First-principles data

With HSE06, we obtain for ThCr2Si2-type Ir2GdSi2 (remark: not the ground state) a density of states within about 0.4 eV of the Fermi level of 0.240 states/eV per atom, a spin polarisation near the Fermi level of 6.22 % and a largest spin moment on one atom of 7.107 μB.
Calculations on C15 NbCo2 (Fd-3m) with r²SCAN+rVV10 yield a density of states within about 0.4 eV of the Fermi level of 1.440 states/eV per atom.
With PBEsol, we obtain for a neutral tin vacancy (V_Sn) (next to 1 Si and 3 Sn) in Sn3Si5 (P3m1, #156) (simulation box of 32 atoms) a density of states within about 0.4 eV of the Fermi level of 0.246 states/eV per atom.
Calculations on Ag2Zn10Cu12Au3 (Fmm2, #42) (pair arrangement: intermediate) with HSE06 yield a density of states within about 0.4 eV of the Fermi level of 0.248 states/eV per atom.